olivine-type Mg2SiSe4 by r2SCAN+rVV10 => crystal density 4.04 g cm⁻³, E_hull (compound itself excluded from the hull) -27 meV atom⁻¹, cohesive energy (E_coh) 3.83 eV per atom